Calculated properties

We ran rVV10 on ordered MgZr0.5Hf0.5N2 [#10] and found that its harmonic average of the effective mass of holes over crystal directions is 0.482 mₑ.

We ran PBEsol on CdSr2MoO5 [#71] (remark: doubtful) and found that its harmonic average of the effective mass of holes over crystal directions is 0.572 mₑ.

When Sr3MgFe2O9 [P-3m1] (-4.5% biaxial strain in the (0001) plane) is calculated with PBEsol, the harmonic average of the effective mass of holes over crystal directions is 1.147 mₑ, the max. atomic spin moment ms is 2.182 μB, the strain energy is 50.26 meV atom⁻¹ and the direction-averaged in-plane stress σip (positive for tension) is -16.74 GPa.

When ZrGeSiN4 [#74] (under biaxial strain of +1% in the (001) plane) is calculated with r²SCAN, the harmonic average of the effective mass of holes over crystal directions is 0.741 mₑ, the strain energy is 2.660 meV atom⁻¹ and the direction-averaged in-plane stress σip (positive for tension) is 4.087 GPa.